* cubic MoTi (space group Pm-3m): PBEsol DOS within ~0.4 eV of EF 1.434 states/eV per atom